Calculated properties

Ag2MoO2F4 (No. 12) was studied in r²SCAN+rVV10, where its per-atom electron population of the occupied F(2p) states equals 5.5 and its centroid of the occupied F 2p PDOS (E_VBM = 0) equals -4.95 eV.
AgCd2GaTe4 (No. 121) was studied in r²SCAN+rVV10, where its per-atom electron population of the occupied Ag(4d) states equals 9.9, its centroid of the occupied Ag 4d PDOS (E_VBM = 0) equals -3.66 eV, its per-atom electron population of the occupied Cd(4d) states equals 10, its centroid of the occupied Cd 4d PDOS (E_VBM = 0) equals -8.57 eV, its per-atom electron population of the occupied Ga(4s) states equals 1.1 and its centroid of the occupied Ga 4s PDOS (E_VBM = 0) equals -7.28 eV.
Zr4AgC3 (No. 194) was studied in r2SCAN meta-GGA, where its per-atom electron population of the occupied Zr(4d) states equals 2.8, its per-atom electron population of the occupied Ag(4d) states equals 9.8, its occupied Ag 4d band center relative to the Fermi level equals -5.06 eV, its per-atom electron population of the occupied C(2p) states equals 3.3 and its occupied C 2p band center relative to the Fermi level equals -3.05 eV.
Within r²SCAN+rVV10, Cs2TiSe3 (No. 63) is found to have a per-atom electron population of the occupied Cs(5p) states of 6.0, a centroid of the occupied Cs 5p PDOS (E_VBM = 0) of -8.40 eV, a per-atom electron population of the occupied Ti(3d) states of 2.7, a centroid of the occupied Ti 3d PDOS (E_VBM = 0) of -2.10 eV, a per-atom electron population of the occupied Se(4p) states of 4.9 and a centroid of the occupied Se 4p PDOS (E_VBM = 0) of -1.85 eV.
Within r²SCAN+rVV10, C5H7BrO2 (No. 19) is found to have a per-atom electron population of the occupied C(2p) states of 2.7, a centroid of the occupied C 2p PDOS (E_VBM = 0) of -5.17 eV, a per-atom electron population of the occupied H(1s) states of 0.7, a centroid of the occupied H 1s PDOS (E_VBM = 0) of -5.14 eV, a per-atom electron population of the occupied O(2p) states of 4.5 and a centroid of the occupied O 2p PDOS (E_VBM = 0) of -3.43 eV.
V3AlC (Cmcm) was studied in r2SCAN meta-GGA, where its per-atom electron population of the occupied V(3d) states equals 3.9, its occupied V 3d band center relative to the Fermi level equals -2.15 eV, its per-atom electron population of the occupied Al(3p) states equals 2.5, its occupied Al 3p band center relative to the Fermi level equals -2.97 eV, its per-atom electron population of the occupied C(2p) states equals 3.3 and its occupied C 2p band center relative to the Fermi level equals -4.50 eV.
Within r²SCAN+rVV10, Ba3In8Bi3 (No. 71) is found to have a per-atom electron population of the occupied Bi(6s) states of 1.8, an occupied Bi 6s band center relative to the Fermi level of -10.75 eV, a per-atom electron population of the occupied Bi(6p) states of 3.4 and an occupied Bi 6p band center relative to the Fermi level of -2.62 eV.
Sr4NiFe3O12 (No. 229) was studied in r²SCAN+U, where its per-atom electron population of the occupied Ni(3d) states equals 8.0, its occupied Ni 3d band center relative to the Fermi level equals -3.59 eV, its per-atom electron population of the occupied Fe(3d) states equals 5.6, its occupied Fe 3d band center relative to the Fermi level equals -5.78 eV, its per-atom electron population of the occupied O(2p) states equals 5.1 and its occupied O 2p band center relative to the Fermi level equals -2.39 eV.
Within r2SCAN meta-GGA, LaZnSi (No. 119) is found to have a per-atom electron population of the occupied Si(3p) states of 3.3 and an occupied Si 3p band center relative to the Fermi level of -2.60 eV.
Y3Ni2AuIn3 (P-62m) was studied in r2SCAN meta-GGA, where its per-atom electron population of the occupied In(5s) states equals 1.2, its occupied In 5s band center relative to the Fermi level equals -5.88 eV, its per-atom electron population of the occupied In(5p) states equals 2.4 and its occupied In 5p band center relative to the Fermi level equals -2.40 eV.
Hg2Se2Br (No. 2) was studied in r²SCAN+rVV10, where its per-atom electron population of the occupied Hg(5d) states equals 9.9, its centroid of the occupied Hg 5d PDOS (E_VBM = 0) equals -6.53 eV, its per-atom electron population of the occupied Se(4p) states equals 4.5, its centroid of the occupied Se 4p PDOS (E_VBM = 0) equals -2.77 eV, its per-atom electron population of the occupied Br(4p) states equals 5.7 and its centroid of the occupied Br 4p PDOS (E_VBM = 0) equals -1.98 eV.
Within r2SCAN meta-GGA, YAuSnS3 (No. 62) is found to have a per-atom electron population of the occupied S(3p) states of 4.7 and a centroid of the occupied S 3p PDOS (E_VBM = 0) of -3.04 eV.
Within r²SCAN+U, BaV(SO4)2 (No. 148) is found to have a per-atom electron population of the occupied O(2p) states of 4.9 and a centroid of the occupied O 2p PDOS (E_VBM = 0) of -5.74 eV.
Within r2SCAN meta-GGA, Mg3PtSn (No. 12) is found to have a per-atom electron population of the occupied Pt(5d) states of 9.4, an occupied Pt 5d band center relative to the Fermi level of -3.46 eV, a per-atom electron population of the occupied Sn(5s) states of 1.7, an occupied Sn 5s band center relative to the Fermi level of -7.35 eV, a per-atom electron population of the occupied Sn(5p) states of 3.7 and an occupied Sn 5p band center relative to the Fermi level of -2.67 eV.
Sr2Mg6Zn (No. 12) was studied in r2SCAN meta-GGA, where its per-atom electron population of the occupied Zn(3d) states equals 10 and its occupied Zn 3d band center relative to the Fermi level equals -7.09 eV.
Nb3Rh2Ir3 (No. 71) was studied in r2SCAN meta-GGA, where its per-atom electron population of the occupied Nb(4d) states equals 4.1, its occupied Nb 4d band center relative to the Fermi level equals -3.02 eV, its per-atom electron population of the occupied Rh(4d) states equals 8.2, its occupied Rh 4d band center relative to the Fermi level equals -3.01 eV, its per-atom electron population of the occupied Ir(5d) states equals 7.9 and its occupied Ir 5d band center relative to the Fermi level equals -3.34 eV.